According to r²SCAN+SOC, the (101) Mn5Nb4Ta surface in P4/mmm (8.9 Å film) has a work function Φ of 3.79 eV.